First-principles data

With r2SCAN+U and HSE06, we obtain for columbite-type nickel(II) metavanadate a band center of the strongest IR absorption of 718 1/cm, an infrared intensity I_IR of the strongest IR-active phonon of 1966 km/mol, a summed IR intensity ΣI_IR of 13239 km/mol and a highest polar LO phonon frequency of 918 1/cm. Calculations on La₂ThS₅ in Pnma, no. 62 with r2SCAN yield a band center of the strongest IR absorption of 180 1/cm, an infrared intensity I_IR of the strongest IR-active phonon of 867 km/mol, a summed IR intensity ΣI_IR of 4612 km/mol and a highest polar LO phonon frequency of 337 1/cm. Calculations on CsMgPO4 in P21/c with r2SCAN yield a band center of the strongest IR absorption of 1032 1/cm, an infrared intensity I_IR of the strongest IR-active phonon of 841 km/mol, a summed IR intensity ΣI_IR of 3791 km/mol and a highest polar LO phonon frequency of 1175 1/cm. Calculations on Cr2OSe in P21/m with r2SCAN and HSE06 yield a band center of the strongest IR absorption of 532 1/cm, an infrared intensity I_IR of the strongest IR-active phonon of 715 km/mol, a summed IR intensity ΣI_IR of 1893 km/mol and a highest polar LO phonon frequency of 601 1/cm. Calculations on LiBaB₃S₆ in Cc, no. 9 with r2SCAN yield a band center of the strongest IR absorption of 886 1/cm, an infrared intensity I_IR of the strongest IR-active phonon of 902 km/mol, a summed IR intensity ΣI_IR of 4732 km/mol and a highest polar LO phonon frequency of 957 1/cm. With r2SCAN, we obtain for MgZnS₂ in I4̄2d, no. 122 a band center of the strongest IR absorption of 291 1/cm, an infrared intensity I_IR of the strongest IR-active phonon of 289 km/mol, a summed IR intensity ΣI_IR of 1318 km/mol and a highest polar LO phonon frequency of 408 1/cm. Calculations on Ba3Al2S6 in C2/c with r2SCAN+rVV10 and r2SCAN yield a band center of the strongest IR absorption of 485 1/cm, an infrared intensity I_IR of the strongest IR-active phonon of 736 km/mol, a summed IR intensity ΣI_IR of 4259 km/mol and a highest polar LO phonon frequency of 521 1/cm. Calculations on Nd2TeS2 in P-3m1 with r2SCAN+rVV10 and r2SCAN yield a band center of the strongest IR absorption of 246 1/cm, an infrared intensity I_IR of the strongest IR-active phonon of 1352 km/mol, a summed IR intensity ΣI_IR of 2190 km/mol and a highest polar LO phonon frequency of 310 1/cm. Calculations on Y₂MgF₈ in C2/m, no. 12 with r2SCAN yield a band center of the strongest IR absorption of 404 1/cm, an infrared intensity I_IR of the strongest IR-active phonon of 652 km/mol, a summed IR intensity ΣI_IR of 3330 km/mol and a highest polar LO phonon frequency of 693 1/cm. With r2SCAN, we obtain for CaTi₄N₆ in Cmcm, no. 63 a band center of the strongest IR absorption of 259 1/cm, an infrared intensity I_IR of the strongest IR-active phonon of 9321 km/mol, a summed IR intensity ΣI_IR of 33905 km/mol and a highest polar LO phonon frequency of 904 1/cm. Calculations on double perovskite Ba₂CoWO₆ with PBEsol+U yield a band center of the strongest IR absorption of 299 1/cm, an infrared intensity I_IR of the strongest IR-active phonon of 4232 km/mol, a summed IR intensity ΣI_IR of 10695 km/mol and a highest polar LO phonon frequency of 699 1/cm. With r2SCAN, we obtain for AgZrO(PO₄) in C2/c, no. 15 a band center of the strongest IR absorption of 441 1/cm, an infrared intensity I_IR of the strongest IR-active phonon of 1825 km/mol, a summed IR intensity ΣI_IR of 9017 km/mol and a highest polar LO phonon frequency of 1115 1/cm. With r2SCAN+rVV10 and HSE06, we obtain for C16H20MnN8O6 in P-1 a band center of the strongest IR absorption of 3359 1/cm, an infrared intensity I_IR of the strongest IR-active phonon of 5859 km/mol, a summed IR intensity ΣI_IR of 20398 km/mol and a highest polar LO phonon frequency of 3388 1/cm. Calculations on SrCaMgAs₂ in Cmc2₁, no. 36 with r2SCAN+rVV10 and r2SCAN yield a band center of the strongest IR absorption of 191 1/cm, an infrared intensity I_IR of the strongest IR-active phonon of 393 km/mol, a summed IR intensity ΣI_IR of 1566 km/mol and a highest polar LO phonon frequency of 322 1/cm. With r2SCAN+rVV10 and r2SCAN, we obtain for Al₂SbAs in P4̄m2, no. 115 a band center of the strongest IR absorption of 335 1/cm, an infrared intensity I_IR of the strongest IR-active phonon of 755 km/mol, a summed IR intensity ΣI_IR of 1169 km/mol and a highest polar LO phonon frequency of 365 1/cm. With r2SCAN, we obtain for double perovskite Sr₂LuNbO₆ a band center of the strongest IR absorption of 517 1/cm, an infrared intensity I_IR of the strongest IR-active phonon of 1371 km/mol, a summed IR intensity ΣI_IR of 12175 km/mol and a highest polar LO phonon frequency of 712 1/cm. With r2SCAN+U and HSE06, we obtain for V₅O₁₂ in C2, no. 5 a band center of the strongest IR absorption of 650 1/cm, an infrared intensity I_IR of the strongest IR-active phonon of 7747 km/mol, a summed IR intensity ΣI_IR of 29483 km/mol and a highest polar LO phonon frequency of 1074 1/cm. Calculations on Na3AgO2 in Ibam with r2SCAN yield a band center of the strongest IR absorption of 296 1/cm, an infrared intensity I_IR of the strongest IR-active phonon of 450 km/mol, a summed IR intensity ΣI_IR of 1704 km/mol and a highest polar LO phonon frequency of 548 1/cm. With r2SCAN+rVV10 and r2SCAN, we obtain for MgBeSn₂As₄ in I4̄, no. 82 a band center of the strongest IR absorption of 443 1/cm, an infrared intensity I_IR of the strongest IR-active phonon of 716 km/mol, a summed IR intensity ΣI_IR of 2011 km/mol and a highest polar LO phonon frequency of 494 1/cm. Calculations on α-silver vanadium trioxide with r2SCAN yield a band center of the strongest IR absorption of 661 1/cm, an infrared intensity I_IR of the strongest IR-active phonon of 1790 km/mol, a summed IR intensity ΣI_IR of 4172 km/mol and a highest polar LO phonon frequency of 944 1/cm. Calculations on BaPdF₅ in C2/c, no. 15 with r2SCAN and HSE06 yield a band center of the strongest IR absorption of 331 1/cm, an infrared intensity I_IR of the strongest IR-active phonon of 508 km/mol, a summed IR intensity ΣI_IR of 1720 km/mol and a highest polar LO phonon frequency of 609 1/cm. Calculations on bulk Janus 3R-molybdenum sulfoselenide with r2SCAN+rVV10 and r2SCAN yield a band center of the strongest IR absorption of 353 1/cm, an infrared intensity I_IR of the strongest IR-active phonon of 41.5 km/mol, a summed IR intensity ΣI_IR of 68.8 km/mol and a highest polar LO phonon frequency of 441 1/cm. With r2SCAN, we obtain for Ca₂InGaO₅ in Cmc2₁, no. 36 a band center of the strongest IR absorption of 358 1/cm, an infrared intensity I_IR of the strongest IR-active phonon of 857 km/mol, a summed IR intensity ΣI_IR of 5753 km/mol and a highest polar LO phonon frequency of 733 1/cm. Calculations on HfO2 in Pca21 with r2SCAN yield a band center of the strongest IR absorption of 392 1/cm, an infrared intensity I_IR of the strongest IR-active phonon of 556 km/mol, a summed IR intensity ΣI_IR of 3104 km/mol and a highest polar LO phonon frequency of 789 1/cm. With r2SCAN, we obtain for SrIn2O4 in Pnma a band center of the strongest IR absorption of 316 1/cm, an infrared intensity I_IR of the strongest IR-active phonon of 1311 km/mol, a summed IR intensity ΣI_IR of 4552 km/mol and a highest polar LO phonon frequency of 607 1/cm. Calculations on SrLaZnRuO₆ in Pc, no. 7 with r2SCAN and HSE06 yield a band center of the strongest IR absorption of 546 1/cm, an infrared intensity I_IR of the strongest IR-active phonon of 1386 km/mol, a summed IR intensity ΣI_IR of 10894 km/mol and a highest polar LO phonon frequency of 714 1/cm. With r2SCAN and PBEsol+U, we obtain for BiMgIrO₆ in P3̄1c, no. 163 a band center of the strongest IR absorption of 597 1/cm, an infrared intensity I_IR of the strongest IR-active phonon of 3976 km/mol, a summed IR intensity ΣI_IR of 16877 km/mol and a highest polar LO phonon frequency of 617 1/cm. Calculations on Ba₂Ca₂BiPO in I4mm, no. 107 with r2SCAN+rVV10 and r2SCAN yield a band center of the strongest IR absorption of 158 1/cm, an infrared intensity I_IR of the strongest IR-active phonon of 1382 km/mol, a summed IR intensity ΣI_IR of 4162 km/mol and a highest polar LO phonon frequency of 355 1/cm. With r2SCAN+U+rVV10 and HSE06, we obtain for CoO2 in C2/m a band center of the strongest IR absorption of 593 1/cm, an infrared intensity I_IR of the strongest IR-active phonon of 1189 km/mol, a summed IR intensity ΣI_IR of 2204 km/mol and a highest polar LO phonon frequency of 736 1/cm. With r2SCAN+rVV10 and r2SCAN, we obtain for KAl₂(PO₄)₂(OH)·4H₂O in Pba2, no. 32 a band center of the strongest IR absorption of 3298 1/cm, an infrared intensity I_IR of the strongest IR-active phonon of 2665 km/mol, a summed IR intensity ΣI_IR of 25023 km/mol and a highest polar LO phonon frequency of 3802 1/cm. Calculations on RhSeF in P3m1, no. 156 with r2SCAN+rVV10 and r2SCAN yield a band center of the strongest IR absorption of 213 1/cm, an infrared intensity I_IR of the strongest IR-active phonon of 704 km/mol, a summed IR intensity ΣI_IR of 845 km/mol and a highest polar LO phonon frequency of 365 1/cm. With r2SCAN, we obtain for La₂MgPdO₆ in P2₁/c, no. 14 a band center of the strongest IR absorption of 577 1/cm, an infrared intensity I_IR of the strongest IR-active phonon of 902 km/mol, a summed IR intensity ΣI_IR of 7814 km/mol and a highest polar LO phonon frequency of 671 1/cm.